DFT results

clean 2×1-reconstructed Si(001) surface, band of the bend of SiH bonded to three Si (2 modes per cell) at the reacting site after the step SiH4(g) → SiH3* + H* (at the two atoms of one dimer (bare Si and bare Si)), 2.4 nm² cell by rev-vdW-DF2 (remark: not checked against measurements; the product may have lower forms) -> infrared intensity (per cell, field normal to the surface) 0.2 km/mol
α-cristobalite SiO2(101) surface with 4.9 NH2/nm², band of the rock of CH2 bonded to C and N (mixed with the rock of CH3 bonded to C; the lower in wavenumber of 2 such; one mode per cell) at the reacting site after the step N-H* + Hf(NEtMe)4 → N-Hf(NEtMe)3* + HNEtMe, 1.6 nm² cell by PBEsol (remark: not checked against measurements; one of several forms of this termination; the product may have lower forms; rough, from few k-points) -> infrared intensity (per cell, summed over both in-plane directions) 2.7 km/mol